Computed values

RPBE run on N at the Σ7 (321)[-111] symmetric tilt grain boundary in bcc Mo, one solute atom per 0.93 nm² (remark: the same calculation in r2SCAN missed its lab check) finished: segregation energy from an interstitial site in bulk Mo (negative if bound) (most stable site) = -1.60 eV
RPBE run on nitrogen segregated at the Mo(110)∥TiN(001) coincidence interface, one solute atom per 0.84 nm², matched at 12:10 surface cells, rotated by 26.2°, TiN strained by -1.9% and -4.1% (remark: not checked against measurements; an idealized interface, with no sites tried inside the TiN) finished: segregation energy from an interstitial site in bulk Mo (negative if bound) (most stable site) = -2.12 eV
r²SCAN run on C at the Mo/SiO2 coincidence phase boundary, (110) plane of Mo against the O-terminated (0001) plane of α-quartz SiO2, one solute atom per 1.19 nm², matched at 17:6 surface cells, rotated by 4.7°, SiO2 strained by -0.9% and -4.3% (remark: not checked against measurements; an idealized interface, with no sites tried inside the SiO2; the partner has distorted) finished: segregation energy from an interstitial site in bulk Mo (negative if bound) (most stable site) = -1.36 eV